DFT results

compound & space group & functional & result \\
\hline
RbAg$_2$ReBr$_8$ & P$\bar{1}$ & r2SCAN+rVV10 & nearest neighbours (Re–Br) 2.49 Å; nearest neighbours (Ag–Br) 2.66 Å; nearest neighbours (Rb–Br) 3.36 Å \\
In$_3$Ga$_3$Bi & R$\bar{3}$ & r²SCAN & resistivity times mean free path along worst axis 13.8 ×10⁻¹⁶ Ω m² \\
Ca$_2$Ni$_3$Ge & R$\bar{3}$m & r²SCAN & permittivity at 633 nm (ε1) -7.7; permittivity at 633 nm (ε2) 9.9 \\
Cd$_3$In & Pm$\bar{3}$m & r²SCAN & field gradient Vzz (Cd) 0.48 ×10²¹ V/m²; field gradient's asymmetry (Cd) 0.00; field gradient Vzz (In) 0.00 ×10²¹ V/m² \\